First-principles data

Crystal, Symmetry, System, Method, Remark, Result
Ca2N8Si5, Cc, n-type carriers, HSE06 + spin-orbit coupling, -, Seebeck coefficient S at T = 900 K and doping concentration 1e+18 cm⁻³ -560 μV K⁻¹; Seebeck coefficient S at T = 900 K and doping concentration 1e+19 cm⁻³ -363 μV K⁻¹; Seebeck coefficient S at T = 900 K and doping concentration 1e+20 cm⁻³ -178 μV K⁻¹; Seebeck coefficient S at T = 900 K and doping concentration 1e+21 cm⁻³ -49 μV K⁻¹
RbVO2(SO4)·3H2O, P21, free holes, HSE06 + spin-orbit coupling, "The holes are so heavy that they may hop rather than move in bands, which the calculation assumes", Seebeck coefficient S at T = 900 K and doping concentration 1e+18 cm⁻³ 876 μV K⁻¹; Seebeck coefficient S at T = 900 K and doping concentration 1e+19 cm⁻³ 678 μV K⁻¹; Seebeck coefficient S at T = 900 K and doping concentration 1e+20 cm⁻³ 479 μV K⁻¹; Seebeck coefficient S at T = 900 K and doping concentration 1e+21 cm⁻³ 280 μV K⁻¹
B2BiCaGaO7, Cmm2, free holes, r²SCAN + spin-orbit coupling, -, Seebeck coefficient S at T = 900 K and doping concentration 1e+18 cm⁻³ 798 μV K⁻¹; Seebeck coefficient S at T = 900 K and doping concentration 1e+19 cm⁻³ 600 μV K⁻¹; Seebeck coefficient S at T = 900 K and doping concentration 1e+20 cm⁻³ 402 μV K⁻¹; Seebeck coefficient S at T = 900 K and doping concentration 1e+21 cm⁻³ 207 μV K⁻¹
P2Se6Si, R3, free holes, HSE06 + spin-orbit coupling, -, Seebeck coefficient S at T = 900 K and doping concentration 1e+18 cm⁻³ 820 μV K⁻¹; Seebeck coefficient S at T = 900 K and doping concentration 1e+19 cm⁻³ 622 μV K⁻¹; Seebeck coefficient S at T = 900 K and doping concentration 1e+20 cm⁻³ 424 μV K⁻¹; Seebeck coefficient S at T = 900 K and doping concentration 1e+21 cm⁻³ 228 μV K⁻¹
Sr2SiSe2S2, P21/m, holes, r²SCAN + spin-orbit coupling, -, Seebeck coefficient S at T = 900 K and doping concentration 1e+18 cm⁻³ 647 μV K⁻¹; Seebeck coefficient S at T = 900 K and doping concentration 1e+19 cm⁻³ 450 μV K⁻¹; Seebeck coefficient S at T = 900 K and doping concentration 1e+20 cm⁻³ 257 μV K⁻¹; Seebeck coefficient S at T = 900 K and doping concentration 1e+21 cm⁻³ 89 μV K⁻¹
In2O7Si2, Fd-3m, free holes, r²SCAN + spin-orbit coupling, -, Seebeck coefficient S at T = 900 K and doping concentration 1e+18 cm⁻³ 851 μV K⁻¹; Seebeck coefficient S at T = 900 K and doping concentration 1e+19 cm⁻³ 653 μV K⁻¹; Seebeck coefficient S at T = 900 K and doping concentration 1e+20 cm⁻³ 454 μV K⁻¹; Seebeck coefficient S at T = 900 K and doping concentration 1e+21 cm⁻³ 254 μV K⁻¹
Cd5TeS4, R3m, electrons, r²SCAN + spin-orbit coupling, "The undoped crystal's own electrons and holes change the coefficient by 10 μV/K or more up to 10¹⁸ per cm³ at 300 K, up to 10¹⁹ at 600 K and up to 10¹⁹ at 900 K, and the second set's often at heavier doping and lower temperature too. Those values hang on the gap, and on giving electrons and holes the same relaxation time. r2SCAN can close a real gap. HSE06 gives these bands a gap of 0.31 eV", Seebeck coefficient S at T = 900 K and doping concentration 1e+18 cm⁻³ -62 μV K⁻¹; Seebeck coefficient S at T = 900 K and doping concentration 1e+19 cm⁻³ -88 μV K⁻¹; Seebeck coefficient S at T = 900 K and doping concentration 1e+20 cm⁻³ -75 μV K⁻¹
Al2As4Ba2Sr, C2/m, n-type carriers, HSE06 + spin-orbit coupling, -, Seebeck coefficient S at T = 900 K and doping concentration 1e+18 cm⁻³ -388 μV K⁻¹; Seebeck coefficient S at T = 900 K and doping concentration 1e+19 cm⁻³ -356 μV K⁻¹; Seebeck coefficient S at T = 900 K and doping concentration 1e+20 cm⁻³ -180 μV K⁻¹